First-principles data

Within r²SCAN, CaCu4In (F-43m) is found to have a maximum phonon energy of 31 meV.
Cu4Ge (I4/m) was studied in r²SCAN, where its maximum phonon energy equals 30 meV.
Within r²SCAN, Ca2MgPd2 (Immm) is found to have a maximum phonon energy of 36 meV.
Within r²SCAN, L12 scandium trialuminide is found to have a maximum phonon energy of 44 meV.
Within r²SCAN, Rh3Te8 (R-3) is found to have a maximum phonon energy of 25 meV.
Within GGA-PBEsol, rhodium diselenide (RhSe2) (Pnma) is found to have a maximum phonon energy of 34 meV.
Within r²SCAN, Zr2B (R-3m) is found to have a maximum phonon energy of 92 meV.
Sc3SnB (Pm-3m) was studied in r²SCAN, where its maximum phonon energy equals 72 meV.
Within PBEsol with spin–orbit coupling, HfZr2B6 (P6/mmm) is found to have a maximum phonon energy of 100 meV.
Within r²SCAN, cubic Laves phase CaAl2 is found to have a maximum phonon energy of 44 meV.
Within PBEsol on HSE06 bands, conduction-band electrons in tellurium trioxide (TeO3) (R-3c) is found to have a maximum phonon energy of 111 meV.
Cr3Si-type Zr3Hg was studied in r²SCAN, where its maximum phonon energy equals 31 meV.
Y8C3O (R-3m) was studied in r²SCAN, where its maximum phonon energy equals 63 meV.
Within r²SCAN, B11 TiCu is found to have a maximum phonon energy of 40 meV.
Sc3Cu4Ge4 (Immm) was studied in r²SCAN, where its maximum phonon energy equals 35 meV.
Within r²SCAN, D88 Zr5Si3 is found to have a maximum phonon energy of 46 meV.
Within PBEsol with spin–orbit coupling, CaPtIn2 (Cmcm) is found to have a maximum phonon energy of 25 meV.
Within PBEsol with spin–orbit coupling, W2NiB2 (Immm) is found to have a maximum phonon energy of 85 meV.
CaNiIn4 (Cmcm) was studied in r²SCAN, where its maximum phonon energy equals 26 meV.
TiFe (Pm-3m) was studied in r²SCAN, where its maximum phonon energy equals 50 meV.
Within PBEsol on HSE06 bands, conduction-band electrons in 1T-tin(IV) sulfide (remark: The power factor isn't converged with the carriers' mesh of wavevectors) is found to have a maximum phonon energy of 43 meV.
Within PBEsol on HSE06 bands with spin–orbit coupling, conduction-band electrons in CuAu-I GaAlAs2 is found to have a maximum phonon energy of 48 meV.
CaNi2Si2 (I4/mmm) was studied in r²SCAN, where its maximum phonon energy equals 44 meV.
Within PBEsol on HSE06 bands, electrons in CuAu-ordered Ga2AsP (P-4m2) is found to have a maximum phonon energy of 45 meV.